Computed values

Au interstitial in a-SiO2, mean over cells' lowest sites
functional: PBEsol on r²SCAN geometries
remark: not checked against measurements; a learned potential made the glass
transition level ε(+/0) measured from the VBM: 3.16 eV
transition level ε(0/−) measured from the VBM: 3.22 eV